{"compound": "rhombohedral Rb4PtPdF12 (rubidium platinum palladium fluoride)", "space_group": "R-3m", "method": "PBE", "calculated E_g (direct) [eV]": 1.639}
{"compound": "SnSi6C", "space_group": "Cm", "method": "GFN1-xTB (tight binding)", "min. optical phonon freq. at Γ (imag. as negative) [cm⁻¹]": 44.35}
{"compound": "LaSnAlTiO6", "space_group": "F-43m", "method": "PBE", "remark": "doubtful", "hole effective mass m_h* harmonically averaged over directions [m_e]": 0.872}
{"compound": "hcp hafnium metal", "space_group": "P63/mmc", "method": "PBEsol+SOC", "remark": "doubtful", "Fermi-surface average of v_F [10⁵ m/s]": 3.354}
{"compound": "TaWS2Te2", "system": "sheet", "method": "r2SCAN", "ΔH_f [eV per atom]": -0.57}
{"compound": "PbSiCSn", "space_group": "P3m1", "method": "r2SCAN", "density of states at the Fermi energy [states/eV per atom]": 0.261}
{"compound": "Ni3Au", "space_group": "Pm-3m", "method": "PBEsol", "C12 [GPa]": 176.5, "C44 [GPa]": 110.6, "largest single-site spin moment (m_max) [μB]": 0.529, "ν_VRH": 0.331, "polycrystalline longitudinal sound velocity [km s⁻¹]": 4.956, "transverse wave speed c_T in a polycrystalline solid [km s⁻¹]": 2.492}
{"compound": "trigonal GaB2N2As", "space_group": "P3m1", "method": "LAK", "remark": "doubtful: it includes the strain energy of another functional's geometry", "ΔH_f [eV per atom]": -0.09}
{"compound": "L12 PtNi3", "space_group": "Pm-3m", "system": "on the lattice of PtCu3", "method": "r2SCAN", "density of electronic states g(E) within roughly 0.2 eV on either side of the Fermi level [states/eV per atom]": 1.235, "Fermi-surface average of v_F [10⁵ m/s]": 2.944, "DOS spin polarization near E_F [%]": -74.40, "largest single-site spin moment (m_max) [μB]": 0.962}
{"compound": "trigonal PbGe7 (lead germanide)", "space_group": "P3m1", "method": "PBEsol", "ΔH_f [eV per atom]": 0.11}
{"compound": "monoclinic ordered Ga0.75Al0.25N", "space_group": "Pm", "system": "(001)-plane biaxial strain: -1%", "method": "GFN1-xTB (tight binding)", "mean atomic volume [A^3/atom]": 12.6}
{"compound": "cubic Ti-Sn compound Ti3Sn", "space_group": "Pm-3m", "system": "uniaxial [001] strain of +1.5%", "method": "PBEsol", "mean atomic volume [A^3/atom]": 17.4}
{"compound": "monoclinic Ag-Cu-Sn compound AgCu2Sn", "space_group": "Pm", "method": "PBE", "ΔH_f [eV per atom]": 0.04}
{"compound": "tetragonal ordered ZnSe0.5Te0.5", "space_group": "P-4m2", "system": "(100)-plane biaxial strain: -0.5%", "method": "Stillinger-Weber (force field)", "mean atomic volume [A^3/atom]": 25.5}
{"compound": "tetragonal Sb2OTe2", "space_group": "P4/nmm", "method": "PBE+D3(BJ)", "remark": "doubtful", "density of electronic states g(E) within roughly 0.2 eV on either side of the Fermi level [states/eV per atom]": 0.062}
{"compound": "monoclinic AlI (aluminum(I) iodide)", "space_group": "C2/m", "method": "rev-vdW-DF2", "density of electronic states g(E) within roughly 0.4 eV on either side of the Fermi level [states/eV per atom]": 0.282}